First-principles data

Crystal	Case	Functional	Remark	Segregation energy from a substitutional site in bulk RuAl (negative if bound) (most stable site) [eV]
Al-site Cl at the [1-10] symmetric tilt Σ3 (112) grain boundary in CsCl-type RuAl	one solute atom per 0.87 nm²	RPBE	not checked against measurements	-0.93